First-principles data

- tetragonal NiAl7 [I4/mmm, #139]: LAK (remark: doubtful) density of states within about 0.2 eV of the Fermi level 0.299 states/eV per atom
- orthorhombic IrCuC4 [Cmmm, #65], on the lattice of IrCuO4: r²SCAN+rVV10 density of states within about 0.2 eV of the Fermi level 0.366 states/eV per atom